Calculated properties

## AlNb3(PO4)6 (R3), holes
HSE06 + spin-orbit coupling results
remark: The holes are so heavy that they may hop rather than move in bands, which the calculation assumes
peak relaxation-time-normalized power factor at 300 K: 6.1 ×10¹⁰ W/(m K² s)
peak relaxation-time-normalized power factor at 600 K: 7.0 ×10¹⁰ W/(m K² s)
peak relaxation-time-normalized power factor at 900 K: 6.5 ×10¹⁰ W/(m K² s)

## AuCrSe4 (P2/m)
DFT (r2SCAN) results
rms vibrational amplitude of Au in the a direction at 298 K: 0.114 Å
rms vibrational amplitude of Au in the b direction at 298 K: 0.079 Å
square root of the c-axis mean-square displacement (MSD) of Au at 298 K: 0.085 Å
rms vibrational amplitude of Cr in the a direction at 298 K: 0.085 Å
rms vibrational amplitude of Cr in the b direction at 298 K: 0.079 Å
square root of the c-axis mean-square displacement (MSD) of Cr at 298 K: 0.090 Å